Relaxed structures from a DFT study of InMe3 adsorbed on hydroxylated tetragonal SrTiO3(001), SrO-ended, with 3.3 OH that bridge two Sr and 3.3 lattice OH per nm²

They can include metastable forms and reference structures, such as a clean host or a free molecule. Learned potentials proposed many of the starting structures, and made any amorphous part.

A slab (C3H25InO64Sr24Ti16), relaxed in r2SCAN+rVV10 with the first 52 atoms held:
133
Lattice="11.0046 0 0 0 11.0046 0 0 0 34" pbc="T T F"
H 7.202 3.811 5.001
H 1.052 4.454 5.002
H 1.699 9.312 5
H 6.559 9.95 5.001
O 7.132 3.881 5.954
O 1.125 4.382 5.954
O 1.627 9.383 5.953
O 6.628 9.88 5.954
H 8.071 2.937 6.75
H 2.567 8.441 6.75
H 5.689 10.823 6.749
H 0.185 5.322 6.752
O 5.189 0.32 7.47
O 8.568 2.433 7.471
O 10.689 5.822 7.472
O 3.065 7.939 7.47
Sr 2.659 0.046 7.571
O 10.838 0.168 7.592
O 2.918 2.586 7.591
Sr 0.096 2.71 7.569
Sr 5.461 2.849 7.569
Sr 2.797 5.41 7.571
Sr 8.16 5.549 7.572
O 5.336 5.67 7.591
O 8.421 8.091 7.593
Sr 5.598 8.211 7.57
Sr 10.963 8.352 7.569
Sr 8.299 10.91 7.571
O 6.912 4.096 9.231
O 1.341 4.164 9.23
O 1.41 9.598 9.231
O 6.843 9.667 9.232
Ti 10.989 0.018 9.427
O 6.875 1.38 9.446
Ti 2.769 2.735 9.428
O 9.629 4.127 9.438
Ti 5.487 5.519 9.428
O 1.373 6.882 9.445
Ti 8.273 8.237 9.431
O 4.128 9.629 9.438
Ti 5.491 0.014 9.511
O 1.373 1.379 9.488
Ti 8.268 2.739 9.513
O 4.128 4.127 9.488
Ti 10.993 5.516 9.513
O 6.875 6.882 9.488
Ti 2.765 8.243 9.513
O 9.63 9.63 9.49
O 4.135 1.363 9.721
O 9.615 1.387 9.721
O 4.112 6.889 9.72
O 9.636 6.866 9.723
Sr 2.709 0.046 11.443
Sr 0.057 2.713 11.431
Sr 5.469 2.805 11.43
O 2.598 2.896 11.43
O 8.125 2.935 11.408
O 0.121 5.355 11.423
Sr 2.782 5.439 11.441
O 5.658 5.363 11.432
Sr 8.208 5.532 11.441
Sr 5.526 8.217 11.423
Sr 10.978 8.298 11.447
O 2.645 8.45 11.439
O 0.149 10.836 11.434
O 5.611 10.821 11.429
Sr 8.287 10.972 11.428
O 8.105 8.387 11.47
O 4.19 1.398 13.159
O 9.649 1.41 13.151
O 9.641 6.913 13.232
O 4.16 6.952 13.156
O 6.945 1.358 13.278
Ti 8.244 2.732 13.324
O 1.394 6.855 13.31
Ti 0 0.009 13.441
O 1.405 1.351 13.36
Ti 2.779 2.696 13.45
O 4.088 4.154 13.352
O 9.604 4.167 13.385
Ti 5.461 5.51 13.435
Ti 10.973 5.479 13.353
O 6.913 6.845 13.419
Ti 2.705 8.205 13.368
Ti 8.219 8.254 13.383
O 9.593 9.644 13.403
Ti 5.48 11 13.369
O 1.316 4.137 13.632
O 6.886 4.075 13.617
O 1.383 9.57 13.636
O 6.828 9.604 13.555
O 4.11 9.704 13.607
Sr 8.281 10.998 15.177
O 10.863 0.182 15.269
O 2.936 2.567 15.285
Sr 0.079 2.682 15.296
Sr 5.474 2.881 15.324
Sr 2.748 5.333 15.343
Sr 8.16 5.543 15.288
O 5.285 5.615 15.264
Sr 5.415 8.165 15.308
Sr 10.905 8.315 15.309
O 5.725 0.41 15.354
O 8.558 2.484 15.351
O 10.727 5.794 15.359
O 2.897 7.825 15.36
O 8.301 8.201 15.431
Sr 2.622 10.948 15.452
H 8.067 2.959 16.101
H 0.182 5.278 16.103
H 2.452 8.359 16.098
H 5.282 10.849 16.083
O 7.155 3.892 16.905
O 1.055 4.318 16.926
O 1.452 9.254 16.918
O 4.459 9.905 16.87
H 6.111 6.327 17.454
In 8.163 8.298 17.617
H 7.384 0.042 17.723
H 9.181 10.943 17.734
H 1.735 9.19 17.831
H 4.567 9.969 17.819
H 7.244 3.86 17.858
H 0.93 4.482 17.863
H 9.834 6.069 17.984
H 10.873 7.507 18.007
C 6.291 7.216 18.068
H 5.393 7.84 18.063
C 8.25 10.465 18.06
C 9.893 7.116 18.292
H 6.422 6.86 19.094
H 8.248 10.535 19.15
H 9.854 7.133 19.385

A slab (C3H25InO64Sr24Ti16), relaxed in r2SCAN+rVV10 with the first 52 atoms held:
133
Lattice="11.0046 0 0 0 11.0046 0 0 0 34" pbc="T T F"
H 7.202 3.811 5.001
H 1.052 4.454 5.002
H 1.699 9.312 5
H 6.559 9.95 5.001
O 7.132 3.881 5.954
O 1.125 4.382 5.954
O 1.627 9.383 5.953
O 6.628 9.88 5.954
H 8.071 2.937 6.75
H 2.567 8.441 6.75
H 5.689 10.823 6.749
H 0.185 5.322 6.752
O 5.189 0.32 7.47
O 8.568 2.433 7.471
O 10.689 5.822 7.472
O 3.065 7.939 7.47
Sr 2.659 0.046 7.571
O 10.838 0.168 7.592
O 2.918 2.586 7.591
Sr 0.096 2.71 7.569
Sr 5.461 2.849 7.569
Sr 2.797 5.41 7.571
Sr 8.16 5.549 7.572
O 5.336 5.67 7.591
O 8.421 8.091 7.593
Sr 5.598 8.211 7.57
Sr 10.963 8.352 7.569
Sr 8.299 10.91 7.571
O 6.912 4.096 9.231
O 1.341 4.164 9.23
O 1.41 9.598 9.231
O 6.843 9.667 9.232
Ti 10.989 0.018 9.427
O 6.875 1.38 9.446
Ti 2.769 2.735 9.428
O 9.629 4.127 9.438
Ti 5.487 5.519 9.428
O 1.373 6.882 9.445
Ti 8.273 8.237 9.431
O 4.128 9.629 9.438
Ti 5.491 0.014 9.511
O 1.373 1.379 9.488
Ti 8.268 2.739 9.513
O 4.128 4.127 9.488
Ti 10.993 5.516 9.513
O 6.875 6.882 9.488
Ti 2.765 8.243 9.513
O 9.63 9.63 9.49
O 4.135 1.363 9.721
O 9.615 1.387 9.721
O 4.112 6.889 9.72
O 9.636 6.866 9.723
Sr 2.709 0.046 11.443
Sr 0.057 2.713 11.431
Sr 5.47 2.805 11.43
O 2.598 2.896 11.43
O 8.125 2.936 11.408
O 0.122 5.355 11.423
Sr 2.783 5.439 11.442
O 5.659 5.363 11.432
Sr 8.208 5.532 11.441
Sr 5.526 8.217 11.423
Sr 10.978 8.297 11.447
O 2.645 8.45 11.439
O 0.149 10.836 11.433
O 5.611 10.821 11.43
Sr 8.287 10.972 11.429
O 8.105 8.388 11.47
O 4.188 1.396 13.159
O 9.647 1.409 13.15
O 9.64 6.911 13.231
O 4.159 6.951 13.155
O 6.944 1.359 13.278
Ti 8.245 2.732 13.324
O 1.393 6.857 13.31
Ti 0.002 0.009 13.442
O 1.403 1.353 13.36
Ti 2.78 2.697 13.45
O 4.09 4.153 13.351
O 9.606 4.165 13.385
Ti 5.462 5.509 13.435
Ti 10.974 5.479 13.353
O 6.912 6.847 13.42
Ti 2.706 8.205 13.368
Ti 8.22 8.254 13.383
O 9.595 9.643 13.403
Ti 5.481 11.001 13.368
O 1.317 4.139 13.633
O 6.887 4.077 13.618
O 1.385 9.572 13.636
O 6.83 9.605 13.556
O 4.112 9.703 13.607
Sr 8.281 10.998 15.178
O 10.863 0.182 15.268
O 2.936 2.567 15.285
Sr 0.081 2.682 15.297
Sr 5.476 2.882 15.324
Sr 2.749 5.333 15.344
Sr 8.161 5.544 15.287
O 5.284 5.614 15.263
Sr 5.416 8.164 15.309
Sr 10.908 8.316 15.31
O 5.724 0.412 15.353
O 8.559 2.483 15.351
O 10.728 5.794 15.359
O 2.897 7.825 15.359
O 8.303 8.201 15.431
Sr 2.627 10.95 15.452
H 8.068 2.959 16.101
H 0.183 5.278 16.103
H 2.456 8.361 16.098
H 5.284 10.85 16.084
O 7.157 3.892 16.904
O 1.055 4.319 16.927
O 1.458 9.258 16.917
O 4.463 9.903 16.869
H 6.111 6.326 17.451
In 8.166 8.295 17.616
H 7.378 0.037 17.723
H 9.176 10.944 17.737
H 1.739 9.19 17.83
H 4.566 9.966 17.82
H 7.246 3.862 17.857
H 0.93 4.484 17.864
H 9.848 6.072 17.971
H 10.881 7.514 18.003
C 6.294 7.213 18.067
H 5.398 7.84 18.065
C 8.246 10.463 18.061
C 9.902 7.118 18.285
H 6.425 6.854 19.092
H 8.241 10.531 19.151
H 9.864 7.129 19.378

A slab (C3H25InO64Sr24Ti16), relaxed in r2SCAN+rVV10 with the first 52 atoms held:
133
Lattice="11.0046 0 0 0 11.0046 0 0 0 34" pbc="T T F"
H 7.202 3.811 5.001
H 1.052 4.454 5.002
H 1.699 9.312 5
H 6.559 9.95 5.001
O 7.132 3.881 5.954
O 1.125 4.382 5.954
O 1.627 9.383 5.953
O 6.628 9.88 5.954
H 8.071 2.937 6.75
H 2.567 8.441 6.75
H 5.689 10.823 6.749
H 0.185 5.322 6.752
O 5.189 0.32 7.47
O 8.568 2.433 7.471
O 10.689 5.822 7.472
O 3.065 7.939 7.47
Sr 2.659 0.046 7.571
O 10.838 0.168 7.592
O 2.918 2.586 7.591
Sr 0.096 2.71 7.569
Sr 5.461 2.849 7.569
Sr 2.797 5.41 7.571
Sr 8.16 5.549 7.572
O 5.336 5.67 7.591
O 8.421 8.091 7.593
Sr 5.598 8.211 7.57
Sr 10.963 8.352 7.569
Sr 8.299 10.91 7.571
O 6.912 4.096 9.231
O 1.341 4.164 9.23
O 1.41 9.598 9.231
O 6.843 9.667 9.232
Ti 10.989 0.018 9.427
O 6.875 1.38 9.446
Ti 2.769 2.735 9.428
O 9.629 4.127 9.438
Ti 5.487 5.519 9.428
O 1.373 6.882 9.445
Ti 8.273 8.237 9.431
O 4.128 9.629 9.438
Ti 5.491 0.014 9.511
O 1.373 1.379 9.488
Ti 8.268 2.739 9.513
O 4.128 4.127 9.488
Ti 10.993 5.516 9.513
O 6.875 6.882 9.488
Ti 2.765 8.243 9.513
O 9.63 9.63 9.49
O 4.135 1.363 9.721
O 9.615 1.387 9.721
O 4.112 6.889 9.72
O 9.636 6.866 9.723
Sr 2.702 0.028 11.425
Sr 0.052 2.72 11.431
Sr 5.478 2.804 11.424
O 2.583 2.922 11.411
O 8.099 2.895 11.425
O 0.129 5.366 11.418
O 5.679 5.364 11.43
Sr 2.785 5.455 11.43
Sr 8.217 5.523 11.446
Sr 5.535 8.216 11.438
Sr 10.988 8.294 11.446
O 2.609 8.41 11.425
O 0.14 10.83 11.431
O 5.662 10.839 11.43
Sr 8.293 10.976 11.438
O 8.089 8.419 11.491
O 4.133 1.371 13.094
O 9.617 1.383 13.143
O 4.12 6.891 13.143
O 9.618 6.892 13.188
O 1.381 1.371 13.337
O 4.126 4.127 13.336
Ti 5.504 0.015 13.362
Ti 11.003 0.012 13.434
O 6.88 1.375 13.42
Ti 2.789 2.715 13.402
Ti 8.281 2.743 13.352
O 9.618 4.132 13.382
Ti 0.014 5.504 13.353
Ti 5.492 5.505 13.434
O 1.37 6.877 13.379
O 6.881 6.89 13.431
Ti 2.776 8.243 13.353
Ti 8.27 8.238 13.414
O 4.114 9.627 13.425
O 9.61 9.631 13.431
O 6.914 4.096 13.624
O 1.334 4.159 13.593
O 1.397 9.584 13.626
O 6.832 9.664 13.685
O 2.903 2.601 15.243
Sr 2.637 0.054 15.298
O 10.889 0.199 15.262
O 5.127 0.373 15.338
Sr 0.123 2.712 15.297
Sr 5.451 2.866 15.3
Sr 2.794 5.379 15.295
Sr 8.191 5.513 15.325
O 5.306 5.619 15.262
O 10.733 5.764 15.328
Sr 5.56 8.16 15.319
Sr 10.996 8.312 15.326
Sr 8.346 10.947 15.318
O 8.597 2.467 15.382
O 3.029 7.904 15.381
O 8.402 8.106 15.411
H 5.653 10.851 16.026
H 8.078 2.929 16.121
H 0.227 5.271 16.071
H 2.572 8.427 16.12
O 6.538 9.965 16.831
O 7.113 3.827 16.896
O 1.134 4.373 16.895
O 1.679 9.395 16.895
H 6.17 6.364 17.505
H 10.143 10.358 17.49
In 8.357 8.161 17.634
H 0.94 4.574 17.812
H 1.632 9.329 17.85
H 6.362 10.136 17.758
H 7.183 3.87 17.851
H 9.693 5.583 17.865
H 10.943 6.827 17.852
C 9.909 6.618 18.146
C 6.468 7.163 18.197
C 9.35 10.057 18.186
H 5.625 7.848 18.324
H 8.66 10.897 18.315
H 9.848 9.896 19.146
H 6.634 6.671 19.158
H 9.887 6.652 19.241

The free adsorbate (C3H9In), relaxed in r2SCAN+rVV10:
13
C3H9In
In -0.001 0.003 -0.012
C 1.829 -1.154 0.132
H 2.226 -1.078 1.147
H 2.586 -0.763 -0.548
H 1.66 -2.207 -0.09
C -1.916 -1.013 -0.07
H -1.992 -1.725 0.754
H -2.001 -1.58 -0.999
H -2.75 -0.315 -0.012
C 0.087 2.169 -0.076
H -0.19 2.571 0.901
H 1.086 2.527 -0.322
H -0.623 2.562 -0.805
